Compound; Symmetry; Functional; Remark; Energy of mixing from KAuCl2 and KAgCl2 in the C2/m structure [meV/atom]
K3Ag2AuCl6; C2/m; DFT-HSE06; doubtful: it includes the strain energy of another functional's geometry; -1.768